Simulation summary

* tetragonal polymorph of HfO₂ (P42/nmc) with 3.12% of its cation sites taken by Ca and 6.25% by Nb, relaxed lattice parameters and positions (zero stress), one Hf₂₉Nb₂CaO₆₄ SQS, no configurational averaging: r2SCAN+rVV10 (remark: the tetragonal cell is distorted, and is tetragonal only on average) cell volume per cation 33.11 Å³
* gallium-doped tetragonal Hf₀.₅Zr₀.₅O₂ (space group P42/nmc) with Ga on 6.25% of its cation sites and compensating vacancies on 1.56% of its O sites, epitaxial constraint: polar phase (111), biaxial strain -2%, orientation of lowest energy for this phase, 1 SQS, Hf₁₅Zr₁₅Ga₂O₆₃: r2SCAN+rVV10 (remark: the tetragonal cell is distorted, and is tetragonal only on average) cell volume per cation 33.20 Å³, average in-plane stress (positive = tensile, negative = compressive) -1.0 GPa
* wurtzite-type GaN with boron substituted on 16.7% of the cation sites, (0001) layer biaxially strained by +1%, one Ga₄₀B₈N₄₈ quasirandom cell, no configurational averaging: r2SCAN+rVV10 cell volume per cation 20.80 Å³, c/a 1.611, ū (cell-averaged internal parameter) 0.3790, average in-plane stress (positive = tensile, negative = compressive) 4.3 GPa
* polar orthorhombic (Pca21) Hf₀.₅Zr₀.₅O₂ with Ca on 3.12% of the cation sites and compensating vacancies on 1.56% of the O sites, (111) film, +2% biaxial strain, Zr₁₆Hf₁₅CaO₆₃ SQS cell, homogeneous polarization switching via Pbcm with O crossing the cation planes: r2SCAN+rVV10 V/N_cation at the transition state 33.88 Å³, calculated VBM–CBM gap (at the transition state) 3.94 eV
* wurtzite GaN alloyed with Zn and Hf at 25% and 25% of the cation sites, respectively, zero pressure, single Ga₂₄Zn₁₂Hf₁₂N₄₈ SQS realization, lowest switching path found with all atoms free to move independently, 48 f.u.: r2SCAN+rVV10 V/N_cation at the transition state 25.01 Å³, c/a ratio at the saddle point 1.575, calculated VBM–CBM gap (at the transition state) 1.56 eV
* rocksalt-structured GaN with 25% of its cation sites taken by Mg and 12.5% by Ta, relaxed lattice parameters and positions (zero stress), one Ga₃₀Mg₁₂Ta₆N₄₈ SQS, no configurational averaging: r2SCAN+rVV10 cell volume per cation 19.57 Å³
* layered hexagonal (held flat) GaN with compensating vacancies on 2.08% of the cation sites and compensating vacancies on 2.08% of the N sites, stress-free, Ga47N47 cell: r2SCAN+rVV10 cell volume per cation 22.21 Å³, c/a 1.415
* monoclinic ZrO₂, space group P21/c, doped with aluminum (6.25% of cation sites) and containing 1.56% compensating oxygen vacancies, epitaxial constraint: polar phase (001), biaxial strain -3%, orientation of lowest energy for this phase, 1 SQS, Zr₃₀Al₂O₆₃: r2SCAN+rVV10 cell volume per cation 33.50 Å³, average in-plane stress (positive = tensile, negative = compressive) -12.1 GPa
* wurtzite-type Zn₀.₆₇Mg₀.₃₃O with beryllium substituted on 8.33% of the cation sites, zero pressure, single Zn₂₈Mg₁₆Be₄O₄₈ SQS realization, lowest switching path found with all atoms free to move independently, 48 f.u.: r2SCAN+rVV10 V/N_cation at the transition state 22.81 Å³, c/a ratio at the saddle point 1.578, calculated VBM–CBM gap (at the transition state) 2.20 eV
* polar orthorhombic (Pca21) HfO2 with Nb on 3.12% of the cation sites and N on 1.56% of the anion sites, stress-free, one quasi-random Hf31NbO63N cell, uniform polarization reversal with the polar and spacer layers swapping roles: r2SCAN+rVV10 (remark: another path to the same state is lower) V/N_cation at the transition state 35.11 Å³, calculated VBM–CBM gap (at the transition state) 3.89 eV
* La/Ta co-substituted Pca2₁ HfO₂ (La on 3.12% of cation sites, Ta on 3.12% of cation sites), zero external stress, single Hf₃₀LaTaO₆₄ SQS cell, concerted ferroelectric switching via tetragonal geometry: r2SCAN+rVV10 V/N_cation at the transition state 33.50 Å³, calculated VBM–CBM gap (at the transition state) 4.39 eV
* wurtzite-phase ZnO, (0001)-oriented film at -2% epitaxial strain, biaxial, uniform switching through the hexagonal layered (h-BN-type) phase: r2SCAN+rVV10 V/N_cation at the transition state 21.58 Å³, c/a ratio at the saddle point 1.578, calculated VBM–CBM gap (at the transition state) 1.40 eV
* zinc blende Al0.67Sc0.33N with Be on 12.5% of the cation sites and compensating vacancies on 4.17% of the N sites, stress-free, one quasi-random Al26Sc16Be6N46 cell: r2SCAN+rVV10 cell volume per cation 22.86 Å³
* wurtzite Al0.67Sc0.33N with Y on 8.33% of the cation sites, (0001) film at -2% biaxial strain, one quasi-random Al28Sc16Y4N48 cell, lowest unconstrained path found for polarization reversal in 48 formula units: r2SCAN+rVV10 V/N_cation at the transition state 24.09 Å³, c/a ratio at the saddle point 1.605, calculated VBM–CBM gap (at the transition state) 3.25 eV
* monoclinic (P21/c) HfO2, clamped to the polar phase's (111) plane at +2% biaxial strain, in its own lowest orientation: r2SCAN+rVV10 cell volume per cation 33.14 Å³, average in-plane stress (positive = tensile, negative = compressive) -2.5 GPa
* wurtzite AlN alloyed with Zn and Hf at 4.17% and 4.17% of the cation sites, respectively, zero pressure, single Al₄₄Zn₂Hf₂N₄₈ SQS realization, lowest switching path found with all atoms free to move independently, 48 f.u.: r2SCAN+rVV10 V/N_cation at the transition state 21.61 Å³, c/a ratio at the saddle point 1.615, calculated VBM–CBM gap (at the transition state) 3.70 eV
* beryllium-doped tetragonal ZrO₂ (space group P42/nmc) with Be on 3.12% of its cation sites and compensating vacancies on 1.56% of its O sites, epitaxial constraint: polar phase (001), biaxial strain 0%, orientation of lowest energy for this phase, 1 SQS, Zr₃₁BeO₆₃: r2SCAN+rVV10 (remark: the tetragonal cell is distorted, and is tetragonal only on average) cell volume per cation 33.92 Å³, average in-plane stress (positive = tensile, negative = compressive) 2.1 GPa
* tetragonal polymorph of ZrO₂ (P42/nmc) with 6.25% of its cation sites taken by Ca and 6.25% by W, relaxed lattice parameters and positions (zero stress), one Zr₂₈Ca₂W₂O₆₄ SQS, no configurational averaging: r2SCAN+rVV10 cell volume per cation 34.01 Å³
* wurtzite GaN alloyed with Zn and Mo at 25% and 8.33% of the cation sites, respectively, relaxed lattice parameters and positions (zero stress), one Ga₃₂Zn₁₂Mo₄N₄₈ SQS, no configurational averaging: r2SCAN+rVV10 cell volume per cation 23.40 Å³, c/a 1.621, ū (cell-averaged internal parameter) 0.3757
* polar orthorhombic (Pca21) ZrO₂ with Sr on 3.12% of the cation sites and compensating vacancies on 1.56% of the O sites, (001) film, -1% biaxial strain, Zr₃₁SrO₆₃ SQS cell, homogeneous polarization switching with polar and spacer layers interchanged: r2SCAN+rVV10 V/N_cation at the transition state 33.76 Å³, calculated VBM–CBM gap (at the transition state) 4.16 eV
* wurtzite ZnO with Mg on 25% of the cation sites, with the dopants confined to every second basal plane, stress-free, Zn36Mg12O48 cell, uniform polarization reversal through the layered hexagonal structure: r2SCAN+rVV10 V/N_cation at the transition state 22.51 Å³, c/a ratio at the saddle point 1.324, calculated VBM–CBM gap (at the transition state) 1.83 eV
* cation–anion codoped Pca2₁ Hf₀.₅Zr₀.₅O₂ (Al on 3.12% of cation sites, F on 1.56% of anion sites), stress-free, single Zr₁₆Hf₁₅AlO₆₃F special quasirandom structure, collective polarization reversal through the Pbcm intermediate with oxygen crossing the cation planes: r2SCAN+rVV10 V/N_cation at the transition state 32.55 Å³, calculated VBM–CBM gap (at the transition state) 4.66 eV
* planar-constrained hexagonal h-GaN with 8.33% of the cations replaced by Ca and 8.33% by Ge, relaxed lattice parameters and positions (zero stress), one Ga₄₀Ca₄Ge₄N₄₈ SQS, no configurational averaging: r2SCAN+rVV10 cell volume per cation 22.71 Å³, c/a 1.370
* B1-phase Al₀.₈₃Sc₀.₁₇N with Gd occupying 8.33% of cation sites, relaxed lattice parameters and positions (zero stress), one Al₃₆Sc₈Gd₄N₄₈ SQS, no configurational averaging: r2SCAN+rVV10 cell volume per cation 18.96 Å³